DFT results

Calculations on tetragonal Ba$_2$PbWO$_6$ (I4/m, No. 87) with r²SCAN yield an average electron effective mass of 0.71 m₀.